Computed values

Task: estimate the RPBE//rev-vdW-DF2 result for Ir(acac)(CO)2* → Ir(CO)2* + acac* on Ir(211) with 2.2 Si per nm² preadsorbed (1.82 nm² cell, acac: acetylacetonate) (remark: the saddle has no imaginary mode on a rigid slab; it binds differently on the clean surface).
Answer: transition-state energy relative to that on the clean surface, both referenced to the gas phase 1.64 eV

Q: What does RPBE//rev-vdW-DF2 give for the reaction Ru(cymene)(chd)* → Ru(cymene)* + chd* on Ru(10-15) precovered with 5.9 CO per nm² (1.69 nm² cell, chd: 1,3-cyclohexadiene, cymene: p-cymene)?
A: The transition-state energy relative to that on the clean surface, both referenced to the gas phase is 3.50 eV.

Q: What does optB88-vdW//rev-vdW-DF2 give for HCOOH* decomposition to COOH* + H* over Mo(110) in the presence of coadsorbed ethylcyclopentadienyl (EtCp) at 2.3 nm⁻² (surface cell area 1.75 nm²) (remark: the same calculation in rev-vdW-DF2 missed its lab check on clean surfaces' barriers; the barrier may be far too high, as the path may not begin at the reactant's lowest pose; the clean surface's cell may differ in width)?
A: The transition-state energy relative to that on the clean surface, both referenced to the gas phase is 0.18 eV.

Q: What does r²SCAN+rVV10//rev-vdW-DF2 give for the reaction chd* → cyclo[CH2CHCHCHCHCH]* + H* on Rh(111) precovered with 11.9 H per nm² (1.01 nm² cell, chd: 1,3-cyclohexadiene) (remark: the same calculation in rev-vdW-DF2 missed its lab check on clean surfaces' barriers; the slab's lower magnetic state isn't used; the clean surface's value is doubtful)?
A: The transition-state energy relative to that on the clean surface, both referenced to the gas phase is 0.65 eV.